{"formula": "gas-phase dissociative electron attachment e⁻ + GeEt2Cl2 → GeEt2Cl + Cl⁻", "xc": "PBE0-D3(BJ)//ωB97X-D3(BJ)", "remark": "not checked against measurements", "thermochemical onset at 0 K [eV]": 0.74}
{"formula": "the gas-phase dissociative ionization e⁻ + SiF2(NiPr2) → SiF(NiPr2)⁺ + F + 2 e⁻", "xc": "PBE0-D3(BJ)//ωB97X-D3(BJ)", "remark": "not checked against measurements", "thermochemical onset at 0 K [eV]": 12.67}
{"formula": "SiH3⁻ + Co(CO)3 fragmentation channel in DEA to gaseous Co(SiH3)(CO)3", "xc": "B2GP-PLYP-D3(BJ)//ωB97X-D3(BJ)", "remark": "not checked against measurements; the double hybrid and the other functionals disagree; spin-contaminated", "thermochemical onset at 0 K [eV]": 2.89}
{"formula": "gas-phase ion-pair formation e⁻ + SiF2(OMe) → SiF(OMe)⁺ + F⁻ + e⁻", "xc": "ωB97M-V//ωB97X-D3(BJ)", "remark": "not checked against measurements", "thermochemical onset at 0 K [eV]": 10.51}
{"formula": "gas-phase dissociative ionization e⁻ + SnMe2(vinyl) → SnMe2 + C2H3⁺ + 2 e⁻", "xc": "B2GP-PLYP-D3(BJ)//ωB97X-D3(BJ)", "remark": "not checked against measurements", "thermochemical onset at 0 K [eV]": 10.57}
{"formula": "the gas-phase dissociative ionization e⁻ + ReO3Me → ReO3 + CH3⁺ + 2 e⁻", "xc": "CCSD(T)//ωB97X-D3(BJ)", "remark": "not checked against measurements", "thermochemical onset at 0 K [eV]": 13.23}
{"formula": "electron-impact ion-pair formation from gas-phase NbF2Cl2 giving NbFCl2⁺ and F⁻", "xc": "B2GP-PLYP-D3(BJ)//ωB97X-D3(BJ)", "remark": "not checked against measurements", "thermochemical onset at 0 K [eV]": 10.34}
{"formula": "the gas-phase dissociative ionization e⁻ + Si(allyl)Cl3 → SiCl3 + allyl⁺ + 2 e⁻", "xc": "PBE0-D3(BJ)//ωB97X-D3(BJ)", "remark": "not checked against measurements", "thermochemical onset at 0 K [eV]": 11.30}
{"formula": "gas-phase dissociative ionization e⁻ + ZnH(NHtBu) → ZnH + NHtBu⁺ (rearranged) + 2 e⁻", "xc": "B2GP-PLYP-D3(BJ)//ωB97X-D3(BJ)", "remark": "not checked against measurements", "thermochemical onset at 0 K [eV]": 8.32}
{"formula": "dissociative ionization of gaseous W(C2H4)(CO)5 by electron impact to give W(CO)5 + C2H4⁺ + 2 e⁻", "xc": "B2GP-PLYP-D3(BJ)//ωB97X-D3(BJ)", "remark": "not checked against measurements", "thermochemical onset at 0 K [eV]": 11.77}
{"formula": "gas-phase negative ion formation via e⁻ + HONO → NO2 + H⁻", "case": "parent molecule: nitrous acid", "xc": "r2SCAN-D4//ωB97X-D3(BJ)", "remark": "not checked against measurements", "thermochemical onset at 0 K [eV]": 2.28}
{"formula": "gas-phase dissociative electron attachment e⁻ + TaO(OMe)3 → Ta(OMe)3⁻ + O", "xc": "B2GP-PLYP-D3(BJ)//ωB97X-D3(BJ)", "remark": "not checked against measurements; spin-contaminated", "thermochemical onset at 0 K [eV]": 8.53}